- Hf2Si in I4/mcm: HSE average volume per atom 19 Å^3/atom
- hexagonal Ca5Ir3S12 in P-62m, hexagonal, uniaxial [1-100] strain of -0.8%: GGA-PBEsol average volume per atom 19 Å^3/atom
- rhombohedral ordered GeS0.25Se0.25Te0.5 in R3m, rhombohedral, R3m-type order, 10% pairs of dissimilar atoms: r²SCAN average volume per atom 25 Å^3/atom
- rhombohedral KRb2Ag3BiSb in R3m, rhombohedral: optB88-vdW average volume per atom 33 Å^3/atom
- rhombohedral ordered Hg0.75Zn0.25Te in R3m, rhombohedral: GGA-PBEsol average volume per atom 33 Å^3/atom
- NbVS2Se2 in P-3m1, no spin: rVV10 average volume per atom 20 Å^3/atom
- rhombohedral Cu6Sn in R-3m, rhombohedral: r²SCAN average volume per atom 13 Å^3/atom
- tetragonal Sn8GePb7 in P-4, tetragonal: GGA-PBEsol average volume per atom 37 Å^3/atom